Computed values

| formula | symmetry | system | theory | remark | formation energy [eV] |
|---|---|---|---|---|---|
| InGa2AlO6 | R3, no. 146 | neutral vacant In site, supercell size: 40 atoms, reference: pure elements | MACE-MPA-0 (machine-learned potential) | - | 7.29 |
| In2Ga3AlN6 | Cm, no. 8 | neutral Al-on-Ga antisite (site 2 of 3), supercell size: 36 atoms, reference: pure elements | PBE | - | -1.81 |
| WRuO4 | P-421m, no. 113 | neutral vacant O site (next to 1 Ru and 2 W), supercell size: 24 atoms, reference: pure elements | r2SCAN | - | 4.78 |
| Si3Ge2Sn | Imm2, no. 44 | neutral vacant Si site (site 3 of 3), supercell size: 30 atoms, reference: pure elements | PBE | doubtful: it includes the strain energy of another functional's geometry | 0.69 |
| PdNiSi2 | Pmn21, no. 31 | neutral Si-on-Ni antisite, supercell size: 32 atoms, reference: pure elements | PBE | - | 2.49 |
| ordered Sn0.5Si0.5C | P3m1, no. 156 | neutral Sn-on-Si antisite (site 1 of 2), supercell size: 32 atoms, reference: pure elements | r2SCAN | doubtful: it includes the strain energy of another functional's geometry | 1.74 |
| EuGe2-type calcium disilicide | - | neutral C interstitial, 27-atom host supercell, Ca-rich regime | PET-OMAD-S (machine-learned potential) | - | 1.53 |
| ordered PbTe0.25Se0.75 | Pm-3m, no. 221 | neutral vacant Te site, supercell size: 32 atoms, reference: pure elements | r2SCAN | doubtful: it includes the strain energy of another functional's geometry | 1.57 |